Computed values

formula; symmetry; system; functional; remark; result
AlH₂F(ads) on Ir(111); -; -; detailed balance with unit sticking on optB88-vdW//rev-vdW-DF2; "the same calculation in rev-vdW-DF2 missed its lab check on binding energies; a bond is so stretched that an adsorbate may be little more than its pieces"; "log10 of the desorption rate constant in s⁻¹ at 200 °C -23.5; log10 of the desorption rate constant in s⁻¹ at 300 °C -16.5; log10 of the desorption rate constant in s⁻¹ at 400 °C -11.6"
adsorbate-free Ru (0001) facet; -; "C atom (in C8H10ORu; bonded to 2 H, C and Ru) of reacted RuCpEt(CO)2 (split into C8H10ORu (on Ru) and CO (on Ru)), adsorbate coverage of 0.99 per nm²"; r2SCAN ΔSCF on r2SCAN+rVV10 geometries; "its lab check passed, but had no case like this; other products may be lower"; Fermi-referenced C 1s XPS binding energy calibrated to a single measured peak 283.30 eV
V_O in amorphous In-Ga-O (In:Ga = 1:2 at. ratio); -; N = 180 atoms, sample 6; HISS + transition-state theory with r2SCAN prefactors; "a learned potential made the glass; not checked against measurements; the highest saddle's energy is only estimated; corrected for the glass's own relaxation"; "log10 D_eff [cm²/s] (T = 100 °C, E_F = CBM, trapping at q = 0) -29.1; log10 D_eff [cm²/s] (T = 200 °C, E_F = CBM, trapping at q = 0) -23.0; log10 D_eff [cm²/s] (T = 300 °C, E_F = CBM, trapping at q = 0) -19.1; log10 D_eff [cm²/s] (T = 400 °C, E_F = CBM, trapping at q = 0) -16.3"
reaction between AlCl₂ and Ni(tmeda)Cl₂ giving AlCl₃ and Ni(tmeda)Cl on the Al/Ni-terminated (110) facet of NiAl (all species adsorbed); -; tmeda: tetramethylethylenediamine; harmonic transition-state theory on rev-vdW-DF2; "this method missed its lab check on barriers; the saddle is only one stage's, and another may be higher; a lower minimum lies just before the saddle; DFT didn't follow the whole path"; "log10 of the forward rate constant in s⁻¹ at 200 °C, per site at unit coverages 9.6; log10 of the forward rate constant in s⁻¹ at 300 °C, per site at unit coverages 10.1; log10 of the forward rate constant in s⁻¹ at 400 °C, per site at unit coverages 10.4"
ordered Hf₀.₅Zr₀.₅O₂; P-1; Al atom occupying a Zr lattice site, atomically ordered alloy; r2SCAN with HSE06 band edges + a polaron self-interaction correction; "a charge may not be stable; this method missed its lab check on levels"; "E_ZPL (electron capture, initial charge 0) 4.18 eV; structural relaxation energy after a defect of charge 0 captures an electron 1.30 eV; mean phonon energy of the q → q − 1 electron-capture transition with q = 0 50 meV; lower bound on the Huang–Rhys factor S for electron capture in charge state 0 26.0; classical activation energy for non-radiative electron capture by a centre of charge 0 1.60 eV; PL band width W(300 K) for electron capture by the 0 state 0.69 eV"
RhCl(PF₃) adsorbed at the Si-terminated (011) face of MnP-structured RhSi, with axes b < a < c; -; -; rev-vdW-DF2; -; "total net Bader charge summed over the adsorbate atoms -0.77 e; ΔΦ (after minus before adsorption) at one adsorbate per 1.58 nm² 0.38 eV; maximum harmonic vibrational wavenumber of the adsorbate 821 cm-1"
amorphous SiO₂ with a methylated surface, used as a model of SiOCH, having 2.8 Si-CH₃ and 1.4 OH per square nanometer; -; CF3C2H4SH adsorbed, cell footprint 1.45 nm², gas pressure set to 10 Pa; transition-state theory on optB88-vdW//r2SCAN+rVV10; "not checked against measurements; one patch of a glass that a learned potential made; the slab may have a lower form"; log10 of the equilibrium fractional coverage of the molecular (non-dissociated) precursor state at 250 °C, ignoring its reactions -5.4
4H-SiC; -; defect pair of an interstitial H atom and a Si-on-C antisite, 4H polytype, charge 0, spin 1/2, on the hexagonal site of C, about Cs symmetry, nucleus: Si with 1 H at 1.66 Å and 4 Si at 2.15 to 2.19 Å, part of the defect, 1.66 Å from the atom with the most spin; r2SCAN on HSE06 geometries; this charge is never the stable one; Voronoi spin population of the atom 0.124 electrons
SnF4(001); -; top Sn atom (originally bonded to 6 F) carrying 1 acac (the surface has 1 F fewer), 1.65 nm² cell; r2SCAN+rVV10; -; "QTAIM charge of the Sn atom 2.79 e; total Bader charge of the ligands -0.47 e; outward displacement of the Sn atom 0.28 Å; shortest Sn–surface bond length 2.11 Å; number of remaining Sn–surface bonds 4"
film of HfO₂ on SiO₂-covered Si(001); -; "O atom (bonded to 1 Si at 1.66 Å and 1 P at 1.66 Å with an angle of 148°; bonded to the added P; 0.1 Å into the Si from the Si/SiO2 interface at the channel's upper face) at a Si dangling bond (backed by two Si and one O) with P in place of the Si (charge 0; 0.5 Å into the Si from the Si/SiO2 interface at the channel's upper face) in a stack"; PBEsol ΔSCF on HSE06 geometries; "atoms' shifts narrowly missed their lab check; one small model of the interface; includes this model's interface dipole"; "O 1s binding energy shift with respect to the average peak position within the amorphous SiO₂ on top of the channel without the defect -0.87 eV; initial-state part of the O 1s shift (relative to the mean line inside the amorphous SiO2 on the channel's upper face without the defect) 0.40 eV; final-state (screening) part of the O 1s shift (relative to the mean line inside the amorphous SiO2 on the channel's upper face without the defect) -1.27 eV"
ZrO₂ (polar orthorhombic Pca2₁) doped with Ga on 6.25% of the cation sublattice and charge-balanced by vacancies on 1.56% of O sites; -; (111) layer strained biaxially by -1%, random alloy modelled by a single Zr₃₀Ga₂O₆₃ SQS, no domain walls, long axis as 1 and polarization direction as 3, fluorite taken as the nonpolar reference; LDA; "not checked against measurements; the polar phase is strongly distorted"; "stiffness tensor element c11 340 GPa; stiffness tensor element c22 404 GPa; stiffness tensor element c33 410 GPa; stiffness tensor element c23 143 GPa; stiffness tensor element c13 139 GPa; stiffness tensor element c12 161 GPa"
β-Si₃N₄; P6₃/m; defect pair of an interstitial O atom and an Al atom occupying a Si lattice site, charge 0, spin 1/2, about C1 symmetry, nucleus: Si with 4 N at 1.73 to 1.74 Å, 3.29 Å from the atom with the most spin; HSE06; the isotropic part lacks core polarization; "isotropic ²⁹Si hyperfine parameter A_iso 15.0 MHz; ²⁹Si anisotropic hyperfine parameter b (with A∥ = a + 2b) -0.52 MHz"
SiBrI* → SiI* + Br* on the Si-terminated C54-TiSi₂(111) surface; -; -; rev-vdW-DF2; "this method missed its lab check; the saddle has no imaginary mode on a rigid slab"; E_a from the adsorbed reactant 0.41 eV
θ-CuAl₂; I4/mcm; Hf atom occupying a Cu lattice site; r2SCAN; not checked against measurements; "P_min, lowest principal value of the elastic dipole tensor P_ij (P > 0 for expansion) 13.1 eV; intermediate eigenvalue of the elastic dipole tensor (positive for lattice expansion) 13.1 eV; largest eigenvalue of the defect force-dipole tensor (positive when the defect expands the lattice) 17.0 eV"
the gas-phase dissociation SiMe2(OSiH3) → SiMe(OSiH3) + CH3; -; -; r2SCAN-D4//ωB97X-D3(BJ); not checked against measurements; D_0 2.43 eV
Si; -; B-vacancy complex, total magnetic moment 1 μB for q = 0 and 2 μB for q = -1; r2SCAN; "the spin is unsure; the carrier changes its orbital on the way; from an extrapolated curve; such barriers missed their lab check, and real ones can be far lower"; "classical electron trapping barrier from configuration-coordinate potential energy curves, defect charge 0 before capture 0.01 eV; E_b,p (classical, CC diagram, q = -1 before capture) 0.35 eV"
bare TiN(100); -; "reaction Hf(NMe2)4 → C8H23HfN4* + H* (by C-H scission, on the surface's metal atoms; Hf(NMe2)4 = tetrakis(dimethylamido)hafnium) at a full inhibitor layer of pyridine (bound by pyridine → C5H4N* + ½ H2; 4.5 per nm²), less one molecule per cell,, 1.78 nm² cell, gas at 10 Pa"; transition-state theory on r2SCAN+rVV10; "not checked against measurements; a higher saddle may lie on the way; with estimated vibrations"; "log10 of the reverse rate constant in s⁻¹ at 250 °C 11.2; log10 of the reaction probability at 250 °C -26.9"
gaseous Si(nBu)F2; -; name: butyldifluorosilicon; ωB97X-D3(BJ); -; "charge on the Si atom from Hirshfeld population analysis (HPA) 0.41 e; Hirshfeld charge on the butyl ligand 0.00 e; Hirshfeld partial charge on each fluorine atom -0.20 e; Hirshfeld atomic spin population of silicon 0.72; Hirshfeld spin population on the butyl ligand 0.16; Hirshfeld spin on each F 0.06"
dissociation of adsorbed C₂H₅ into adsorbed C₂H₄ and H on Ni(111); -; -; harmonic transition-state theory on rev-vdW-DF2; this method missed its lab check on barriers; "log₁₀ of the forward rate constant k_f (s⁻¹) at 200 °C 11.4; log₁₀ of the forward rate constant k_f (s⁻¹) at 300 °C 11.6; log₁₀ of the forward rate constant k_f (s⁻¹) at 400 °C 11.8; log10 of the reverse reaction rate per site in s⁻¹ at unit coverages and 300 °C 8.0"
C at the coincidence interface of Cu(111) with Ru(0001); -; substituting for Cu on the interface plane, one solute atom per 0.72 nm², matched at 13:12 surface cells, rotated by 16.1°, Ru strained by -2.7% and -2.7%; r2SCAN; "not checked against measurements; an idealized interface, with no sites tried inside the Ru; the solute relaxes over 1 Å off that site"; ΔE_seg from a bulk Cu interstitial site (negative = attractive) -1.22 eV
I2 adsorbed on Ni/Si-terminated NiSi(111); -; -; rev-vdW-DF2; "this method missed its lab check; some starts fell apart, so it may be short-lived"; "ΔE_ads (negative for stable adsorption) -1.00 eV; formation energy referenced to gas-phase HI and H₂ -0.98 eV"
free pair of neutral neon and vanadium atoms; -; lowest-lying state found, unrestricted orbitals; scalar-relativistic r2SCAN; -; ⟨S²⟩ at 2.6 Å 8.75
the third transition state in the aqueous cleavage of the Ti-O bond of Ti(OH)2F-OTi(OH)3 (a cluster model of TiO2) by H2O2 (keeping its O-O bond); -; "3 further explicit waters, etchant at 1 mol/L, a path on which the metal first binds the new group; at this point: Ti-O forms and 2 H transfers"; ωB97M-V/SMD//B3LYP-D4; -; "WBI of the Ti–O bond to the leaving group 1.15; IAO partial charge of the central Ti 1.51 e; IAO partial charge of the leaving oxygen atom -0.75 e; Wiberg bond index (WBI) for the incipient Ti–O bond 0.51"
zinc-blende BP; -; Sb atom occupying a B lattice site, q = +2, defect density 1×10²⁰ cm⁻³, without phonon-carrier scattering; PBEsol (partly with r2SCAN force constants) + T-matrix and Boltzmann transport; "the same calculation in r2SCAN missed its lab check on dopants that give free carriers; from a small supercell, whose images affect the defect strongly"; "lattice thermal conductivity κ_L at 200 K 199 W m-1 K-1; lattice thermal conductivity κ_L at 400 K 111 W m-1 K-1; lattice thermal conductivity κ_L at 600 K 82.6 W m-1 K-1"
amorphous Ga2O3; -; "Ga atom (with a share of the trapped electrons; neighbours O at 1.85, 1.93, 2.04 and 2.12 Å; nearest metal Ga at 2.48 Å; 2.69 Å from the defect) at interstitial H (charge -1; as a hydroxyl; nearest metals Ga at 2.4 Å, Ga at 2.7 Å, Ga at 3.6 Å, Ga at 3.7 Å and Ga at 3.7 Å)"; LAK on r2SCAN geometries; "such values missed their lab check; a learned potential made the glass; metals trap two of the electrons, and in HSE06 such forms are almost never as stable as charge +1"; "quadrupole interaction constant C_Q of the ⁷¹Ga nucleus -17.4 MHz; EFG asymmetry parameter η 0.81"
WC-type NbN; -; geometry optimized at the r²SCAN level; PBEsol; -; "(ρ₀λ)_a, constant mean free path 53.9 ×10⁻¹⁶ Ω m²; ρ₀λ product along c (constant mean free path approximation) 79.0 ×10⁻¹⁶ Ω m²; ρλ product (constant mean free path, from the direction-averaged conductivity) 60.3 ×10⁻¹⁶ Ω m²"
O diffusion along the coincidence interface of Rh(111) with Ti-terminated TiN(111); -; matched at 16:13 surface cells, rotated by 13.9°, TiN strained by -0.4% and -0.4%; r2SCAN; "this method missed its lab check; an idealized interface"; "O interstitial migration barrier along [-101] 1.40 eV; O interstitial migration barrier along [1-21] 1.40 eV"
In in place of one Ni atom 3.8 Å below the Si-terminated NiSi2(111) surface; -; -; RPBE on rescaled rev-vdW-DF2 geometries; "the same calculation in rev-vdW-DF2 missed its lab check on pure metals; metastable, as a structure with a displaced host atom lies over 1 eV lower"; substitution energy ΔE_sub (In source: InH₃ gas minus 3/2 H₂, Ni sink: bulk ferromagnetic Ni) 3.05 eV
an O vacancy near the interface of amorphous HfO2 on amorphous InGaZn4O7; -; 6.6 Å into the amorphous InGaZn4O7 from interface 2, at a site bonded to 1 Ga + 1 In + 2 Zn; HSE06; "one site in one model; a metastable level; the glass itself may hold the carrier; this method missed its lab check; includes rebonding"; "vertical charge transition level above the VBM of amorphous InGaZn₄O₇ (charge +1 → 0) 3.00 eV; E(q = 0, geometry of q = +1) − E(q = 0, relaxed geometry) 1.02 eV; vertical charge transition level above the VBM of amorphous InGaZn₄O₇ (charge 0 → +1) 0.70 eV; E(q = +1, geometry of q = 0) − E(q = +1, relaxed geometry) 1.27 eV; mass-weighted displacement ΔQ between charge states +1 and 0 10.0 amu^½ Å"
CsCl-type NiAl(110) / one sheet of graphene / CsCl-type NiAl(110) junction; -; listed from the bottom up, matched at 8:18:8 surface cells, strained by up to 1.4%, close-packed rows parallel, taking the sheet's zigzag rows; vdW-DF-cx; "the same calculation in r2SCAN missed its lab check; an idealized interface; a lower structure may exist"; work of adhesion (between the graphene and the upper NiAl) 0.39 J/m²
Hf₀.₅Zr₀.₅O₂ (polar orthorhombic, Pca2_1) co-doped with Y on 12.5% and Ge on 6.25% of cation sites, with charge-compensating vacancies on 3.12% of the O sublattice; -; zero stress, single Hf₁₃Zr₁₃Y₄Ge₂O₆₂ SQS, single domain, axis 1 ∥ long axis, axis 3 ∥ P (fluorite reference); r2SCAN; not checked against measurements; "d31 piezoelectric coefficient -2.1 pm/V; d32 piezoelectric coefficient -1.4 pm/V; d15 piezoelectric coefficient 0.2 pm/V; d24 piezoelectric coefficient 11.4 pm/V"
parallel bilayer WSe₂ on the sliding pathway with initial state AbA BcB and final state AbA CaC; -; -4% equibiaxial strain, bottom-up stacking notation, uppercase anions; rev-vdW-DF2; "not checked against measurements; sensitive to the choice of valence shells"; "interlayer binding energy 23.03 meV Å⁻²; interlayer sliding barrier 13.59 meV per unit cell; area-normalized sliding barrier 1.564 meV Å⁻²; critical shear stress for interlayer sliding 434 MPa"